Calculated properties

Compound, Symmetry, Theory, Rms displacement along one axis at 0 K (K) [Å], Rms displacement along one axis at 0 K (Ca) [Å], Rms displacement along one axis at 0 K (C) [Å], Rms displacement along one axis at 0 K (O) [Å]
rhombohedral K₂CaC₂O₆, R3̄m, r2SCAN meta-GGA, 0.061, 0.048, 0.054, 0.068